DFT results

When platinum trifluoride (PtF₃) [#150] is calculated with r²SCAN-L, the DOS within ~0.4 eV of E_F is 0.393 states/eV per atom.

We ran hybrid DFT (HSE06) on GaAl₂N₂P [#156] and found that its DOS within ~0.4 eV of E_F is 0.022 states/eV per atom, its shear modulus (VRH average) is 78.79 GPa, its aggregate Young's modulus Y (VRH) is 200.1 GPa, its C11 is 256.5 GPa, its C12 is 81.53 GPa and its C13 is 83.23 GPa.

We ran DFT-PBEsol on Co(Ni)⁰ in RhCo₂Ni [#99] (supercell size: 32 atoms) and found that its DOS within ~0.4 eV of E_F is 1.318 states/eV per atom, its spin polarization ratio near the Fermi energy is -30.95 %, its M_tot per cell is 37.41 Bohr magnetons and its maximum spin magnetic moment on a single atom is 1.777 Bohr magnetons.

We ran DFT-PBEsol on Cr₂Ir₉Ni [#123] and found that its DOS within ~0.4 eV of E_F is 0.918 states/eV per atom, its spin polarization ratio near the Fermi energy is 9.97 % and its maximum spin magnetic moment on a single atom is 0.870 Bohr magnetons.

We ran hybrid DFT (HSE06) on Cu(Pt) (site 1 of 4) in Ti₂Pt₉Ge [#123] (1-in-18 replacement) and found that its DOS within ~0.4 eV of E_F is 0.289 states/eV per atom.

When As(Si) (next to 4 Nb, 9 Si and 1 Ti) in TiNb₂Si₆ [#21] (1-in-24 replacement) is calculated with DFT-PBEsol, the DOS within ~0.4 eV of E_F is 0.309 states/eV per atom.

We ran r²SCAN+D3(BJ) on ordered Hf₀.₅Zr₀.₅VSe₄ [#12] and found that its DOS within ~0.4 eV of E_F is 0.421 states/eV per atom and its maximum spin magnetic moment on a single atom is 1.458 Bohr magnetons.

We ran SOGGA on LaPd₆Te₂ [#8] and found that its DOS within ~0.4 eV of E_F is 0.507 states/eV per atom.

We ran r²SCAN+rVV10+SOC on a neutral B vacancy in Ba2Pd6AuB [R-3m] (40-atom cell) and found that its DOS within ~0.4 eV of E_F is 0.363 states/eV per atom.

We ran DFT (r2SCAN) on Al substituting for Mg (4-fold site) in MgV2O4 [R3m] (1 in 4) and found that its DOS within ~0.4 eV of E_F is 0.342 states/eV per atom, its spin polarization ratio near the Fermi energy is 99.97 %, its M_tot per cell is 17 Bohr magnetons and its maximum spin magnetic moment on a single atom is 1.808 Bohr magnetons.

When W substituting for Cu (next to 4 Al and 4 Cu) in beta1-Cu3Al [Fm-3m] (1 in 24) is calculated with DFT-PBEsol, the DOS within ~0.4 eV of E_F is 0.369 states/eV per atom.

We ran DFT-PBEsol on Al(Fe) in Ba₃Fe₂SnO₉ [#123] (1-in-4 replacement) and found that its DOS within ~0.4 eV of E_F is 0.165 states/eV per atom, its spin polarization ratio near the Fermi energy is -15.00 %, its M_tot per cell is 10.59 Bohr magnetons and its maximum spin magnetic moment on a single atom is 2.959 Bohr magnetons.

When Y3AlC3 [Pmma] is calculated with DFT (LDA), the DOS within ~0.4 eV of E_F is 0.320 states/eV per atom.

We ran DFT (r2SCAN) on Pb(Si)⁰ (site 4 of 5) in PbSi₅Ge₆ [#156] (supercell size: 36 atoms) and found that its DOS within ~0.4 eV of E_F is 0.145 states/eV per atom.

When As(O) (next to 2 Cu) in Ba₂CuO₃ [#71] (1-in-15 replacement) is calculated with DFT-PBEsol, the DOS within ~0.4 eV of E_F is 0.219 states/eV per atom.

We ran DFT (r2SCAN) on a neutral Te vacancy in Ni5InTe [P4/mmm] (28-atom cell) and found that its DOS within ~0.4 eV of E_F is 0.883 states/eV per atom.